Computed values

PET-OMat-S+D3(BJ) (machine-learned potential) gives AlCuI4 (I-4, no. 82) a K_0 of 15 GPa.
rVV10 predicts that ordered ZnSe0.25S0.5Te0.25 (Pmm2, no. 25) has a K_0 of 27 GPa.
GFN1-xTB (tight binding) predicts that Sn2GeSi9 (P3m1, no. 156) has a K_0 of 76 GPa.
MACE-MPA-0 (machine-learned potential) predicts that RbAg3TeSe (P3m1) has a K_0 of 12 GPa.
SevenNet-l3i5 (machine-learned potential) gives GaAlSe3 (Cc, no. 9) a K_0 of 23 GPa.
GGA-PBEsol gives K2GeH6 (P-3m1) a K_0 of 21 GPa.
PET-OMAD-S (machine-learned potential) predicts that Ga2Zn3Pd3Ba3Si (Cm, no. 8) has a K_0 of 51 GPa.
MACE-MPA-0 (machine-learned potential) predicts that SnNiNb (F-43m, no. 216) has a K_0 of 168 GPa.